## YAu2In (#225), in the ZrAu2In lattice
vdW-DF2 results
remark: without LO-TO splitting
highest Γ-point phonon frequency: 139 cm⁻¹

## CoV (Pm-3m)
HSE06 hybrid DFT results
near-Fermi-level density of states (DOS, window half-width ≈ 0.2 eV): 0.231 states/eV per atom
spin polarization ratio near the Fermi energy: 65.23 %
largest atomic spin magnetic moment: 1.853 μ_B

## Mg2ZrTi3O10 (Cm)
HSE06 hybrid DFT results
ΔEf: -3.19 eV per atom

## Hf2TiS6 (#164), +2% biaxial strain parallel to (0001)
HSE06+D3 results
calculated Eg: 1.36 eV